First-principles data

1. trigonal Ti6In2N [P-3m1], under 3 GPa pressure: SOGGA volume 15.4 Å³ per atom
2. tetragonal Rh6CuNiGa8 [I4/mmm]: MACE-MPA-0 (machine-learned potential) volume 13.8 Å³ per atom
3. GaAlBAs3 [Cm]: r²SCAN+D3(BJ) (remark: doubtful: it includes the strain energy of another functional's geometry) formation energy -0.26 eV per atom
4. orthorhombic ZnInPO [Pmc2_1], ε_[100] = -0.75%, uniaxial: v2-sregTM density of states within about 0.2 eV of the Fermi level 0.061 states/eV per atom
5. tetragonal Co3Ru2 [P4/mmm]: DFT (PBEsol) magnetic moment 0.49 μB per atom
6. cubic MnSTe [F-43m]: hybrid DFT (HSE06) lowest optical phonon at the zone centre (negative if imaginary) 108.0 cm⁻¹
7. trigonal CsCdInCl6 [P312]: PET-MAD-S 1.6+D3(BJ) (machine-learned potential) formation energy -1.67 eV per atom
8. orthorhombic CaSnS3 [Cmcm], using the SrSnS3 cell parameters: r²SCAN+SOC calculated band gap 0.69 eV; vs experimental value: CaSnS3 (orthorhombic, Pnma): band gap 1.72 eV (film)
9. KHgTlCl6 [P312]: r²SCAN+SOC calculated smallest direct gap 2.539 eV
10. Cu2SiSe4 [I-42m], +1.6% biaxial strain in the (110) plane: DFT (r2SCAN) volume 22.4 Å³ per atom
11. hexagonal TaNiGa [P-62m]: PET-OMat-S (machine-learned potential) volume 14.4 Å³ per atom
12. cubic Sn4GaS8 [F-43m]: PET-OMat-S (machine-learned potential) lowest optical phonon at the zone centre (negative if imaginary) 47.06 cm⁻¹
13. C12H14MnN4O14 [P-1]: BEEF-vdW magnetic moment 0.11 μB per atom
14. hexagonal Nb4Co3 [P6/mmm]: PET-OMat-S (machine-learned potential) volume 14.8 Å³ per atom
15. tetragonal CaIrGa6 [P4/mmm]: hybrid DFT (HSE06) density of states within about 0.2 eV of the Fermi level 0.271 states/eV per atom
16. triclinic Sn4SiCGe4 [P1], (001)-plane biaxial strain: -1%: GFN1-xTB (tight binding) energy relative to the unstrained cell 1.699 meV/atom, mean in-plane stress, positive in tension -1.161 GPa